an O vacancy with added H near the interface of amorphous Al2O3 on β-Ga2O3(-201), 3.3 Å into the β-Ga2O3 from interface 1 | r2SCAN (remark: one site in one model; shallow levels aren't counted; the passivant doesn't stay bonded at the defect) | stable charge with the Fermi level at the VBM of β-Ga2O3: 3 e | ground-state charge q at the n-type limit (EF = CBM) of β-Ga2O3: 1 e
W on Ga's site near the interface of amorphous SiO2 on β-Ga2O3(-201), depth 2.6 Å in β-Ga2O3 (from interface 1) | HSE06 (remark: one site in one model; shallow levels aren't counted) | stable charge with the Fermi level at the VBM of β-Ga2O3: 3 e | ground-state charge q at the n-type limit (EF = CBM) of β-Ga2O3: 0.00 e